When a-Ga2O3:H_i is calculated with HSE06 (relaxed in HSE06) (remark: a learned potential made the glass; not checked against measurements), the inter-site standard deviation of the lowest single-step proton migration barrier between O atoms, charge +1 is 0.20 eV and the site-to-site spread (SD) of the lowest single-jump barrier, metal-site H to OH, q = -1 is 0.41 eV.